When an O atom (bonded to 1 In, 1 Ga and 2 Zn; 3.02 Å from the defect) at an O vacancy holding one H (charge +1; as H on metal; the missing O was bonded to 1 Ga and 2 Zn; nearest metals Ga at 1.8 Å, Zn at 2.0 Å, Zn at 2.3 Å, Zn at 2.9 Å and Zn at 3.2 Å) in amorphous mixed oxide of indium, gallium and zinc in the atomic proportions 5:1:3 is calculated with r²SCAN (remark: not checked against measurements; a learned potential made the glass; without the cell's charged background, about 0.2 eV higher per unit of positive charge; with the core hole its sign may differ), the initial-state O 1s binding-energy shift (relative to its element's mean in the defect-free film) is 0.12 eV and the initial-state O 1s binding-energy shift (relative to the same atom without the defect) is 0.21 eV. We ran r²SCAN on an O atom (bonded to 2 In and 1 Ga; to 3 In and 1 Ga without the defect; 2.97 Å from the defect) at interstitial H (charge -1; as H on metal; nearest metals In at 1.8 Å, In at 2.0 Å, Ga at 3.3 Å, Ga at 3.4 Å and Ga at 3.5 Å) in amorphous In-Ga oxide (In:Ga = 3:1) (remark: not checked against measurements; a learned potential made the glass; usually not the lowest form at this charge; includes a lasting rearrangement of the glass; without the cell's charged background, about 0.2 eV higher per unit of positive charge; with the core hole its sign may differ) and found that its initial-state O 1s binding-energy shift (relative to its element's mean in the defect-free film) is -0.50 eV and its initial-state O 1s binding-energy shift (relative to the same atom without the defect) is -0.16 eV. We ran r²SCAN on an O atom (bonded to 1 In, 1 Ga and 1 Zn; 2.96 Å from the defect) at interstitial H (charge -1; as H on metal; nearest metals Zn at 1.6 Å, Zn at 1.7 Å, In at 3.3 Å, Zn at 3.4 Å and Zn at 3.4 Å) in low-density non-crystalline InGaZnO4 (mass density 5.24 g/cm³) (remark: not checked against measurements; a learned potential made the glass; usually not the lowest form at this charge; without the cell's charged background, about 0.2 eV higher per unit of positive charge; with the core hole its sign may differ) and found that its initial-state O 1s binding-energy shift (relative to its element's mean in the defect-free film) is 0.36 eV and its initial-state O 1s binding-energy shift (relative to the same atom without the defect) is -0.09 eV. We ran r²SCAN on an O atom (neighbours Zn at 1.92 Å (which has 4 O), Zn at 1.94 Å (4 O), Zn at 1.96 Å (4 O), Zn at 2.02 Å (4 O)) in a-In-Zn-O (cation ratio In:Zn = 1:5) (defect-free, quenched sample 2) (remark: not checked against measurements; a learned potential made the glass) and found that its initial-state O 1s binding-energy shift (relative to its element's mean in the defect-free film) is 0.07 eV. We ran r²SCAN on an O atom (bonded to 4 Zn; 2.70 Å from the defect) at interstitial H (charge -1; as H on metal; nearest metals Zn at 1.7 Å, Zn at 1.7 Å, Zn at 2.9 Å, In at 2.9 Å and Zn at 3.1 Å) in a-In-Zn-O (cation ratio In:Zn = 1:3) (remark: not checked against measurements; a learned potential made the glass; usually not the lowest form at this charge; without the cell's charged background, about 0.2 eV higher per unit of positive charge; with the core hole its sign may differ) and found that its initial-state O 1s binding-energy shift (relative to its element's mean in the defect-free film) is 0.10 eV and its initial-state O 1s binding-energy shift (relative to the same atom without the defect) is -0.12 eV. We ran r²SCAN on an O atom (bonded to 3 Ga; 3.98 Å from the defect) at an O vacancy holding two H (charge +2; as one H on metal and a hydroxyl; the missing O was bonded to 1 Ga and 3 Zn; nearest metals Zn at 1.8 Å, Zn at 1.9 Å, Zn at 2.1 Å, Ga at 2.4 Å and In at 3.4 Å) in amorphous In-Ga-Zn oxide (In:Ga:Zn = 1:2:1) (remark: not checked against measurements; a learned potential made the glass; without the cell's charged background, about 0.2 eV higher per unit of positive charge; with the core hole its sign may differ) and found that its initial-state O 1s binding-energy shift (relative to its element's mean in the defect-free film) is 0.59 eV and its initial-state O 1s binding-energy shift (relative to the same atom without the defect) is 0.05 eV. We ran r²SCAN on an O atom (bonded to 2 In and 1 Zn; to 2 In and 2 Zn without the defect; 2.71 Å from the defect) at an O vacancy holding one H (charge +1; as H on metal; the missing O was bonded to 2 In and 2 Zn; nearest metals In at 2.0 Å, Zn at 2.2 Å, In at 2.3 Å, Zn at 2.6 Å and In at 3.4 Å) in amorphous mixed oxide of indium, gallium and zinc in the atomic proportions 4:2:3 (remark: not checked against measurements; a learned potential made the glass; without the cell's charged background, about 0.2 eV higher per unit of positive charge; with the core hole its sign may differ) and found that its initial-state O 1s binding-energy shift (relative to its element's mean in the defect-free film) is 0.25 eV and its initial-state O 1s binding-energy shift (relative to the same atom without the defect) is -0.01 eV. We ran r²SCAN on an O atom (bonded to 1 In, 1 Ga and 1 Zn; 3.00 Å from the defect) at interstitial H (charge -1; as H on metal; nearest metals Zn at 1.7 Å, Ga at 1.7 Å, Zn at 2.3 Å, Zn at 2.7 Å and Ga at 3.1 Å) in amorphous mixed oxide of indium, gallium and zinc in the atomic proportions 4:1:1 (remark: not checked against measurements; a learned potential made the glass; usually not the lowest form at this charge; without the cell's charged background, about 0.2 eV higher per unit of positive charge; with the core hole its sign may differ) and found that its initial-state O 1s binding-energy shift (relative to its element's mean in the defect-free film) is -0.05 eV and its initial-state O 1s binding-energy shift (relative to the same atom without the defect) is 0.02 eV. We ran r²SCAN on an O atom (bonded to 2 Ga and 1 Zn; 2.99 Å from the defect) at interstitial H (charge -1; as a hydroxyl; nearest metals Ga at 2.3 Å, Zn at 2.4 Å, Ga at 2.5 Å, Ga at 2.6 Å and Ga at 2.7 Å) in a-Ga-Zn-O (cation ratio Ga:Zn = 5:1) (remark: not checked against measurements; a learned potential made the glass; metals trap two of the electrons, and in HSE06 such forms are almost never as stable as charge +1; includes a lasting rearrangement of the glass; without the cell's charged background, about 0.2 eV higher per unit of positive charge; with the core hole its sign may differ) and found that its initial-state O 1s binding-energy shift (relative to its element's mean in the defect-free film) is 0.39 eV and its initial-state O 1s binding-energy shift (relative to the same atom without the defect) is -0.01 eV. When an O atom (bonded to 2 Ga and 1 Zn; 2.35 Å from the defect) at interstitial H (charge +1; as a hydroxyl; nearest metals Ga at 2.4 Å, Zn at 2.5 Å, Zn at 2.8 Å, Zn at 2.9 Å and Zn at 2.9 Å) in amorphous mixed oxide of indium, gallium and zinc in the atomic proportions 1:3:2 is calculated with r²SCAN (remark: not checked against measurements; a learned potential made the glass; without the cell's charged background, about 0.2 eV higher per unit of positive charge; with the core hole its sign may differ), the initial-state O 1s binding-energy shift (relative to its element's mean in the defect-free film) is -0.14 eV and the initial-state O 1s binding-energy shift (relative to the same atom without the defect) is 0.09 eV. When an O atom (neighbours In at 2.08 Å (which has 5 O), In at 2.16 Å (6 O), In at 2.19 Å (6 O); 2.93 Å from the defect) at an O vacancy holding one H (charge -1; as H on metal; the missing O was bonded to 1 In and 2 Ga; nearest metals Ga at 1.8 Å, In at 2.1 Å, Ga at 2.7 Å, In at 3.2 Å and Zn at 3.3 Å) in amorphous mixed oxide of indium, gallium and zinc in the atomic proportions 2:1:1 is calculated with r²SCAN (remark: not checked against measurements; a learned potential made the glass; it may ionize in a larger cell; metals trap two of the electrons, and in HSE06 such forms are almost never as stable as charge +1; includes a lasting rearrangement of the glass; without the cell's charged background, about 0.2 eV higher per unit of positive charge; with the core hole its sign may differ), the initial-state O 1s binding-energy shift (relative to its element's mean in the defect-free film) is -0.64 eV and the initial-state O 1s binding-energy shift (relative to the same atom without the defect) is -0.82 eV. When an O atom (bonded to 1 In and 3 Zn; 3.05 Å from the defect) at an O vacancy holding one H (charge -1; as H on metal; the missing O was bonded to 4 Zn; nearest metals Zn at 1.9 Å, Zn at 2.1 Å, Zn at 2.1 Å, Zn at 2.8 Å and Zn at 3.0 Å) in amorphous mixed oxide of indium, gallium and zinc in the atomic proportions 1:1:4 is calculated with r²SCAN (remark: not checked against measurements; a learned potential made the glass; it may ionize in a larger cell; metals trap two of the electrons, and in HSE06 such forms are almost never as stable as charge +1; without the cell's charged background, about 0.2 eV higher per unit of positive charge; with the core hole its sign may differ), the initial-state O 1s binding-energy shift (relative to its element's mean in the defect-free film) is -0.09 eV and the initial-state O 1s binding-energy shift (relative to the same atom without the defect) is 0.10 eV.